Simulation summary

LDA on r2SCAN+rVV10 geometries gives a free-standing (001) slab of monoclinic (P21/c) Hf<sub>0.5</sub>Zr<sub>0.5</sub>O<sub>2</sub> with 6 cation layers (Hf–Zr plane-alternated film, 2×1 periodicity, bare, 1 Ba_Hf and 1 V_O per cell of area 53 Å², dopants in the middle layers) (remark: not checked against measurements) a Ba incorporation energy per Ba (rock-salt BaO in, monoclinic HfO<sub>2</sub> out) of 1.228 eV per Ba.
r2SCAN on r2SCAN+rVV10 geometries gives a free-standing (101) film of 6 cation layers cut from tetragonal (P42/nmc) ZrO2 (indexed on a 3.6 × 3.6 × 5.2 Å cell, bare, doped with 1 Ba for Zr and 1 O vacancy per 45 Å² cell, dopants in the outermost cation layer) (remark: not checked against measurements) a Ba incorporation energy per Ba (rock-salt BaO in, monoclinic ZrO<sub>2</sub> out) of -1.780 eV per Ba and a dopant-induced shift in the vacuum-level step ΔE<sub>vac</sub> (dopant side minus far side) of -1.24 eV.